- Fe1 Mn1 O6 Sr2 (space group P4/mmm, tetragonal), +1.6% isotropic strain within the (100) plane: HSEsol computed band gap 0.00 eV
- Ti2PdZn (space group P4/mmm), -3% biaxial strain in the (001) plane, other dimensions held: r2SCAN meta-GGA density of states within about 0.2 eV of the Fermi level 0.929 states/eV per atom, mean Fermi velocity 2.924 10⁵ m/s
- Al1 Nb1 O6 Sr2 (space group P4/mmm, tetragonal), +1.5% [100] uniaxial strain, lateral dimensions fixed: HSE06@PBE computed band gap 2.51 eV
- Au1 Pb4 (space group Ccce, orthorhombic): DFT (PBEsol) density of states within about 0.2 eV of the Fermi level 0.500 states/eV per atom
- Fe1 Na1 O6 Sn2 (space group C2/c, monoclinic), -1.6% isotropic strain within the (001) plane: r2SCAN meta-GGA (remark: not the ground state) electron effective mass 2.19 m_e
- N4 Nb3 Zr1 (space group Pm-3m, cubic): r2SCAN meta-GGA volume 11.3 Å³/atom
- Zr4Mo5Mn3 (space group P63/mmc): DFT (PBE) formation energy -0.13 eV/atom
- IrNi3Si4 (space group Pm), +1% biaxial strain in the (100) plane: DFT (PBE) density of states within about 0.2 eV of the Fermi level 0.278 states/eV per atom, mean in-plane stress, positive in tension 2.265 GPa
- Ti2NbVO8 (space group Cmm2), at 12 GPa: MACE-MPA-0 (machine-learned potential) volume 10.6 Å³/atom
- ordered Hf0.5Zr0.5O2, sheet, uniaxial strain of +2% in the sheet plane, transverse to the shortest primitive vector: HSE06@PBE computed smallest direct gap 6.646 eV
- Ba2 O6 Os1 Ta1 (space group P4/mmm, tetragonal): DFT-LDA density of states within about 0.2 eV of the Fermi level 0.395 states/eV per atom
- Cu1 In1 O2 (space group Pna21, orthorhombic): DFT-LDA (remark: doubtful: it includes the strain energy of another functional's geometry) energy relative to the P4mm structure -131.5 meV/atom